Calculated properties

Formula & Symmetry & Method & Remark & Result \\
\hline
O4 Si1 W1 & Pnc2, #30 & SCAN & - & calculated band gap 0.00 eV \\
Al4Sb3As & P-43m & PBE & without LO-TO splitting & top optical phonon 342 cm-1 \\